DFT results

Crystal	Space group	System	Functional	Remark	Result
Ag2SnAsSe4	P1	-	N12	doubtful: the cell's symmetry or starting geometry may have kept it from a lower structure	density of states within about 0.4 eV of the Fermi level 0.398 states/eV per atom
calcium zinc oxide (Ca5ZnO6)	C2/m, No. 12	(010) slab, thickness t = 14.9 Å	r²SCAN	-	surface energy 1.54 J/m²